At the B3LYP-D4/C-PCM level, the saddle point for acidic hydrolysis of the Ti-O bond in Ti(OH)3-OTi(OH)3, a cluster model of TiO2, by H3O⁺ in water (2 further explicit waters, etchant at 1 mol/L, hydrolysis; at this point: Ti-O breaks) shows a Ti-O distance (bond to the leaving group) of 3.054 Å and a magnitude of the imaginary frequency of 68 cm-1.